| Compound | Space group | System | Theory | Average Poisson strain [%] |
|---|---|---|---|---|
| hexagonal molybdenum mononitride (MoN) | P63/mmc | +0.8% uniaxial strain along [1-100] | DFT (r2SCAN) | -0.186 |
| tetragonal Fe2CaSi2 | I4/mmm | -2% uniaxial strain along [001] | DFT-PBEsol | 0.791 |
| rhombohedral InSc2S | R-3m | -3% uniaxial strain along [1-100] | DFT (r2SCAN) | 0.847 |
| AgGaTe2 | I-42d | -0.5% uniaxial strain along [110] | hybrid DFT (HSE06) | 0.158 |
| hexagonal niobium(IV) sulfide (NbS2) | P63/mmc | -1% uniaxial strain along [11-20] | r²SCAN+D3(BJ) | 0.199 |
| rhombohedral Pb4SnSe5 | R-3m | +1.2% uniaxial strain along [1-100] | DFT (r2SCAN) | -0.366 |
| rhombohedral Zn4CdMg2O7 | R3m | -4.5% uniaxial strain along [0001] | DFT (r2SCAN) | 1.404 |
| rhombohedral CrCs4GeBr12 | R-3m | +3% uniaxial strain along [0001] | DFT-PBEsol | -0.543 |